First-principles data

baddeleyite-type HfO2, Si at the Hf position complexed with an O-site vacancy, charge +1, spin 1/2, on the O site with 3 Hf at a mean 2.08 Å, about C1 symmetry, nucleus: O with 1 Si at 1.72 Å and 3 Hf at 2.23 to 2.58 Å, 3.86 Å from the atom with the most spin by PBEsol on HSE06 geometries (remark: this charge is never the stable one) -> isotropic ¹⁷O hyperfine coupling a -21.5 MHz, axial ¹⁷O hyperfine coupling b (A∥ = a + 2b) -3.84 MHz, quadrupole coupling eQVzz/h of ¹⁷O -3.69 MHz, net spin on the atom (in its Voronoi cell) 0.068 electrons
β-Ga2O3 (space group C2/m), Fe on Ga's site, charge +1, spin 2, on the Ga site with 6 O at a mean 2.00 Å, about C1 symmetry, nucleus: O with 1 Fe at 1.87 Å and 2 Ga at 1.88 Å, 1.87 Å from the atom with the most spin by PBEsol on HSE06 geometries (remark: the ground state is unsure) -> isotropic ¹⁷O hyperfine coupling a -6.63 MHz, axial ¹⁷O hyperfine coupling b (A∥ = a + 2b) -3.55 MHz, quadrupole coupling eQVzz/h of ¹⁷O 5.87 MHz, net spin on the atom (in its Voronoi cell) 0.108 electrons
alpha-quartz SiO2 (space group No. 154), Fe at the Si position, charge -1, spin 5/2, about C2 symmetry, nucleus: O with 1 Si at 1.58 Å and 1 Fe at 1.84 Å, 1.84 Å from the atom with the most spin, mean of 2 alike by DD-PBE0 on HSE06 geometries -> isotropic ¹⁷O hyperfine coupling a -15.7 MHz, axial ¹⁷O hyperfine coupling b (A∥ = a + 2b) -1.86 MHz, quadrupole coupling eQVzz/h of ¹⁷O -3.45 MHz, net spin on the atom (in its Voronoi cell) 0.140 electrons
alpha-Al2O3, C at the Al position complexed with an Al-site vacancy, charge +2, spin 2, about C1 symmetry, nucleus: O with 4 Al at 1.87 to 1.99 Å, 6.24 Å from the atom with the most spin by r2SCAN on HSE06 geometries (remark: the ground state is unsure; in a test radical the isotropic part was over 25% off the all-electron value) -> isotropic ¹⁷O hyperfine coupling a -7.62 MHz, axial ¹⁷O hyperfine coupling b (A∥ = a + 2b) -6.08 MHz
ZnO, Cu at the Zn position complexed with a Zn-site vacancy, charge +1, spin 2, about C1 symmetry, nucleus: O with 3 Zn at 2.00 to 2.02 Å, 3.87 Å from the atom with the most spin by PBEsol on HSE06 geometries (remark: the ground state is unsure; sensitive to the k-mesh) -> isotropic ¹⁷O hyperfine coupling a -4.37 MHz, axial ¹⁷O hyperfine coupling b (A∥ = a + 2b) -14.0 MHz, quadrupole coupling eQVzz/h of ¹⁷O -2.75 MHz, net spin on the atom (in its Voronoi cell) 0.416 electrons
Si2N2O (space group No. 36), Al at the Si position, charge +1, spin 1, about C1 symmetry, nucleus: O with 2 Si at 1.60 to 1.64 Å, 2.65 Å from the atom with the most spin, mean of 2 alike by DD-PBE0 on HSE06 geometries -> isotropic ¹⁷O hyperfine coupling a -6.07 MHz, axial ¹⁷O hyperfine coupling b (A∥ = a + 2b) -2.44 MHz, quadrupole coupling eQVzz/h of ¹⁷O -5.20 MHz, net spin on the atom (in its Voronoi cell) 0.025 electrons
hafnon (HfSiO4), O-site vacancy complexed with an O-site vacancy, charge +1, spin 1/2, about C2v symmetry, nucleus: O with 1 Si at 1.63 Å and 2 Hf at 2.14 to 2.22 Å, 3.51 Å from the atom with the most spin, mean of 4 alike by HSE06 hybrid DFT -> isotropic ¹⁷O hyperfine coupling a -4.10 MHz, axial ¹⁷O hyperfine coupling b (A∥ = a + 2b) -1.62 MHz, quadrupole coupling eQVzz/h of ¹⁷O -2.53 MHz, field-gradient asymmetry η 0.84, net spin on the atom (in its Voronoi cell) 0.020 electrons, net s spin on the atom (in its PAW sphere) 0.001 electrons
4H-SiC, O at an interstitial site complexed with O at an interstitial site, 4H polytype, charge -1, spin 1/2, about C1 symmetry, nucleus: O with 1 C at 1.42 Å and 2 Si at 1.63 to 2.10 Å, part of the defect, 3.0 Å from the atom with the most spin by r2SCAN on HSE06 geometries (remark: this charge is never the stable one; in a test radical the isotropic part was over 25% off the all-electron value) -> isotropic ¹⁷O hyperfine coupling a 1.51 MHz, axial ¹⁷O hyperfine coupling b (A∥ = a + 2b) -0.46 MHz
anatase (TiO2), N at the O position, charge 0, spin 1/2, about C2v symmetry, nucleus: O with 3 Ti at 1.93 to 1.99 Å, 2.75 Å from the atom with the most spin, mean of 4 alike by HSE06 hybrid DFT (remark: this charge is never the stable one) -> isotropic ¹⁷O hyperfine coupling a -10.2 MHz, axial ¹⁷O hyperfine coupling b (A∥ = a + 2b) -5.78 MHz, quadrupole coupling eQVzz/h of ¹⁷O -1.03 MHz, field-gradient asymmetry η 0.67, net spin on the atom (in its Voronoi cell) 0.035 electrons, net s spin on the atom (in its PAW sphere) 0.001 electrons
α-quartz GeO2 (space group P3121), vacancy of Ge, charge -3, spin 1/2, about C1 symmetry, nucleus: O with 2 Ge at 1.74 to 1.75 Å, 2.95 Å from the atom with the most spin by r2SCAN on HSE06 geometries (remark: this charge is never the stable one; in a test radical the isotropic part was over 25% off the all-electron value) -> isotropic ¹⁷O hyperfine coupling a -9.30 MHz, axial ¹⁷O hyperfine coupling b (A∥ = a + 2b) -2.77 MHz
InGaZnO4 (space group P2/m), Fe on Ga's site, Ga and Zn ordered in rows, charge 0, spin 5/2, about Cs symmetry, nucleus: O with 1 Ga at 1.88 Å, 1 Fe at 1.92 Å and 1 Zn at 1.99 Å, 1.92 Å from the atom with the most spin, mean of 2 alike by PBEsol on HSE06 geometries -> isotropic ¹⁷O hyperfine coupling a -12.0 MHz, axial ¹⁷O hyperfine coupling b (A∥ = a + 2b) -1.93 MHz, quadrupole coupling eQVzz/h of ¹⁷O 3.81 MHz, net spin on the atom (in its Voronoi cell) 0.184 electrons
HfZrO4 (space group No. 7), Ga at the Hf position, polar orthorhombic phase, Hf and Zr in alternate (001) planes, charge +1, spin 1, about C1 symmetry, nucleus: O with 2 Hf at 2.09 to 2.19 Å, 1 Zr at 2.24 Å and 1 O at 2.26 Å, 5.03 Å from the atom with the most spin by PBEsol on HSE06 geometries (remark: a lower, rearranged state exists) -> isotropic ¹⁷O hyperfine coupling a -19.4 MHz, axial ¹⁷O hyperfine coupling b (A∥ = a + 2b) -27.4 MHz, quadrupole coupling eQVzz/h of ¹⁷O -4.43 MHz, net spin on the atom (in its Voronoi cell) 0.350 electrons
monoclinic ZrO2, As at the Zr position, charge -2, spin 1/2, about C1 symmetry, nucleus: O with 3 Zr at 2.05 to 2.16 Å, 2.42 Å from the atom with the most spin by r2SCAN on HSE06 geometries (remark: this charge is never the stable one; in a test radical the isotropic part was over 25% off the all-electron value) -> isotropic ¹⁷O hyperfine coupling a -25.2 MHz, axial ¹⁷O hyperfine coupling b (A∥ = a + 2b) -4.82 MHz